[PET-MAD-S 1.6 (machine-learned potential)] MgZrN2 (space group P3m1): softest optical mode frequency at q = 0 (negative if unstable) = 153.2 cm^-1
[GFN1-xTB (tight binding)] B6NAs5 (space group Pmm2): softest optical mode frequency at q = 0 (negative if unstable) = -247.5 cm^-1
[MACE-MPA-0 (machine-learned potential)] Sr3Mg2Sb4 (space group C2/m): softest optical mode frequency at q = 0 (negative if unstable) = 53.51 cm^-1
[DFT-PBEsol] Ca2PtAu (space group Amm2), ε = +2.4% along [100], all other strain components zero: softest optical mode frequency at q = 0 (negative if unstable) = 66.78 cm^-1
[WC] GaBiO4 (space group Cmmm): softest optical mode frequency at q = 0 (negative if unstable) = 14.40 cm^-1
[PET-OMat-S (machine-learned potential)] Mo3Re5 (space group P4/mmm): softest optical mode frequency at q = 0 (negative if unstable) = -102.5 cm^-1
[DFT-PBEsol] Li2MgI4 (space group Cmmm): softest optical mode frequency at q = 0 (negative if unstable) = 52.39 cm^-1
[PET-OMat-S (machine-learned potential)] InTi4NiSe8 (space group F-43m): softest optical mode frequency at q = 0 (negative if unstable) = 71.71 cm^-1
[PET-MAD-S 1.6 (machine-learned potential)] Ir3PtCu2Al10 (space group Amm2): softest optical mode frequency at q = 0 (negative if unstable) = -42.47 cm^-1
[PET-OMat-S (machine-learned potential)] TiCoCuIr (space group F-43m): softest optical mode frequency at q = 0 (negative if unstable) = 105.0 cm^-1
[DFT-PBEsol] SrLaZn2Si2 (space group P-3m1): softest optical mode frequency at q = 0 (negative if unstable) = 94.84 cm^-1
[DFT-PBEsol] Sc4Sb2PTe (space group P4/mmm): softest optical mode frequency at q = 0 (negative if unstable) = 54.59 cm^-1
[rigid-ion Morse (force field)] ZrGe2O6 (space group P-31m): softest optical mode frequency at q = 0 (negative if unstable) = 192.4 cm^-1
[PET-OMat-S (machine-learned potential)] PdNi2In (space group P4/mmm): softest optical mode frequency at q = 0 (negative if unstable) = 108.4 cm^-1
[Stillinger-Weber (force field)] Cd6HgS3Te4 (space group R3m): softest optical mode frequency at q = 0 (negative if unstable) = 24.73 cm^-1
[DFT-PBEsol] PbHg3STe3 (space group Pmm2): softest optical mode frequency at q = 0 (negative if unstable) = 12.30 cm^-1